[RPBE//rev-vdW-DF2] Ni(CH2CHCH2)Cp adsorbed on Ni/Si-terminated NiSi(111) precovered with 2.6 Si per nm², 1.16 nm² cell (remark: the same calculation in rev-vdW-DF2 missed its lab check on clean surfaces): formation energy from gas-phase (allyl)(cyclopentadienyl)nickel = -0.50 eV
[HISS] Si vacancy near the Si3N4/Si(111) interface, 4.6 Å into the Si from interface 1, at a site bonded to 4 Si, Fermi level at the VBM of Si, against Si (remark: one site in one model; a nearby site is lower; a lower state of another sort isn't counted; not checked against measurements): formation energy, charge state +2 = 4.24 eV, formation energy, charge state +1 = 4.01 eV, formation energy, charge state 0 = 4.32 eV, formation energy, charge state -1 = 5.28 eV
[HISS] a P vacancy near the interface of HfO2 on In-terminated InP(001), 2.0 Å into the InP from interface 2, the lower cation-terminated (001) face of InP against HfO2, at a site bonded to 4 In, Fermi level at the VBM of InP, against black P (remark: one site in one model; the defect moves or rebonds away from this site; not converged with the cell's size; not checked against measurements): formation energy, charge state -3 = 8.34 eV
[r²SCAN] O interstitial in 1:3:2 (In:Ga:Zn) amorphous In-Ga-Zn oxide, at a site where it rests at charge 0 as a peroxide ion, with O bonded to Ga at 1.88 Å, Zn at 2.05 Å, and O bonded to Zn at 2.13 Å, In at 2.21 Å, Fermi level at the conduction band minimum, against ½O2 (remark: a learned potential made the glass; not checked against measurements, and a related check on crystals missed; one site in one model; includes a lasting rearrangement of the glass): formation energy of the defect in the 0 charge state = 0.66 eV, formation energy of the defect in the -2 charge state = -1.17 eV
[r²SCAN] nitrogen on the oxygen site near the interface of a-Al2O3 on a-InGaZn4O7, 2.2 Å into the amorphous InGaZn4O7 from interface 1, at a site bonded to 4 Zn, Fermi level at the VBM of amorphous InGaZn4O7, against N2 molecules and O2 molecules (remark: one site in one model; not checked against measurements): formation energy, charge state +1 = 4.46 eV, formation energy, charge state 0 = 4.53 eV, formation energy, charge state -1 = 5.55 eV
[optB88-vdW//rev-vdW-DF2] BH2/Ru(0001) precovered with hfac at a density of 1.3 nm⁻², 1.59 nm² cell, hfac: hexafluoroacetylacetonate (remark: the same calculation in rev-vdW-DF2 missed its lab check on clean surfaces): formation energy relative to BH3(g) and H2(g) = -2.14 eV
[HSE06+D3(BJ)] W on Hf's site near the interface of amorphous HfO2 on monolayer WSe2, 1.8 Å into the amorphous HfO2 from interface 1, at a site bonded to 5 O, Fermi level at the VBM of monolayer WSe2, against bcc W and hcp Hf (remark: one site in one model; includes a wider rearrangement of the stack; a hybrid's energy for a metal is a doubtful reference; not checked against measurements): formation energy, charge state +2 = 4.19 eV, formation energy, charge state +1 = 4.68 eV
[HISS] interstitial H near the interface of SiO2 on relaxed Si0.25Ge0.75(001), 8.7 Å into the Si0.25Ge0.75 from interface 1, bonded to 1 Ge + 1 Si at charge +1, bonded to 1 Si at charge -1, Fermi level at the VBM of Si0.25Ge0.75, against H2 molecules (remark: one site in one model; not checked against measurements): formation energy, charge state 0 = 1.85 eV
[r²SCAN+rVV10//rev-vdW-DF2] SiH2SiH2 adsorbed on Si-terminated Mo3Si(110) precovered with 17.7 F per nm², 1.35 nm² cell (remark: the same calculation in rev-vdW-DF2 missed its lab check on clean surfaces; the surface itself rearranges; only a state on top of the layer, and a chemisorbed one may have been missed): formation energy relative to SiH4(g) and H2(g) = 2.01 eV
[rev-vdW-DF2] CHOH adsorbed on I-precovered Mo(110) with 5.3 I atoms per nm², 1.12 nm² cell (remark: this method missed its lab check on clean surfaces): E_f [CH4(g)/H2O(g)/H2(g) reference] = 1.61 eV
[HSE] oxygen interstitial near the interface between orthorhombic Hf0.5Zr0.5O2(100) and amorphous SiO2, 1.2 Å into the amorphous SiO2 from interface 1, bonded to 1 O + 1 Si at charge +2, bonded to 1 Hf + 1 Si at charge -2, Fermi level at the VBM of orthorhombic Hf0.5Zr0.5O2, against O2 molecules (remark: one site in one model; includes a wider rearrangement of the stack; the defect moves or rebonds away from this site; not checked against measurements): formation energy, charge state +2 = -1.50 eV
[optB88-vdW//rev-vdW-DF2] COOH(ads) on CH2CHCH2-precovered Rh(211) with a CH2CHCH2 areal density of 2.8 × 10^14 cm⁻², 1.07 nm² cell (remark: the same calculation in rev-vdW-DF2 missed its lab check on clean surfaces): E_f [H2O(g)/CH4(g)/H2(g) reference] = 1.05 eV, E_ads − E_ads(clean surface), positive if weaker = 0.16 eV